a shorted capacitor of wurtzite Al0.67Sc0.33N (0001) between Pt(111) electrodes, 8 cation planes thick, ordered alloy with zigzag chains of the rarer cation, fcc Pt strained to fit the film, abrupt single-domain model, polarized from bottom to top, with one added H atom in the layer of cation plane 7 from the bottom, one per 55 Å², neutral cell, planes counted from the interface that the polarization points away from by r2SCAN+rVV10 (remark: not checked against measurements) -> local band energy relative to E<sub>F</sub> in cation plane 1, with the defect minus without -0.09 eV, local band energy relative to E<sub>F</sub> in cation plane 2, with the defect minus without -0.17 eV, local band energy relative to E<sub>F</sub> in cation plane 3, with the defect minus without -0.29 eV, local band energy relative to E<sub>F</sub> in cation plane 4, with the defect minus without -0.42 eV, local band energy relative to E<sub>F</sub> in cation plane 5, with the defect minus without -0.50 eV, local band energy relative to E<sub>F</sub> in cation plane 6, with the defect minus without -0.54 eV